First-principles data

C14H11Cl3N4O2 [P-1] by r2SCAN+rVV10 shifted to the HSE06 gap → direct absorption edge (α = 1 μm⁻¹) 4.31 eV, calculated energy difference ΔE (absorption onset minus band gap) 0.05 eV, direct absorption edge (α = 10 μm⁻¹) 4.31 eV, absorption coefficient at 589 nm from direct transitions 0.00 per μm, ideal solar cell efficiency for a 0.5 μm thick absorber with direct absorption only 0.0 %
NpMnSe4 [P2/m] by r2SCAN+rVV10 → cell volume per atom 25 A^3/atom
Sc2Zr4In3C3 [C2/c] by r2SCAN → resistivity–mean free path product along the worst axis 84.5 ×10⁻¹⁶ Ω m²
TiOBr (titanium oxybromide) [Pmmn] by r2SCAN+U+rVV10 → paramagnetic Curie–Weiss temperature -23 K
Nb2ZrCa3N6 [C2/m] by r2SCAN → mean atoms-in-molecules (AIM) basin volume for Ca 11.3 Å³, mean atoms-in-molecules (AIM) basin volume for Zr 10.9 Å³, mean atoms-in-molecules (AIM) basin volume for Nb 10.9 Å³, mean atoms-in-molecules (AIM) basin volume for N 13.8 Å³
Pd8Au [I4/mmm] by r2SCAN → absolute local spin moment on Pd including SOC 0.31 μ_B, spin contribution to the total magnetic moment with SOC 2.43 μB per formula unit
Ba2LaCu2CoO7 [Pmmm] by r2SCAN+U shifted to the HSE06 gap → n (E ∥ a, λ = 589 nm) 3.28, index of refraction along b at a wavelength of 589 nm 3.68, refractive index nc at 589 nm 3.57
U3PbRb4S12 [Im-3m] by r2SCAN + SOC → SOC-corrected r2SCAN band gap 0.36 eV
Rh4BaSe8 [C2/m] by r2SCAN → formation energy -0.8 eV per atom
C20H22Cl2CuN2O2 [P-1] by r2SCAN+rVV10 → formation energy -0.1 eV per atom
Mg2TlNaCl8 [P2/m] by r2SCAN + SOC → spin-splitting energy ΔE (VB) 0.00 meV, linear-in-k valence-band spin-splitting parameter 0.00 eV Å, CB spin splitting 0.00 meV, conduction-band spin-splitting coefficient α 0.00 eV Å
KV3Sb5 [P6/mmm] by r2SCAN+rVV10 → density of states at the Fermi energy 0.32 per eV per atom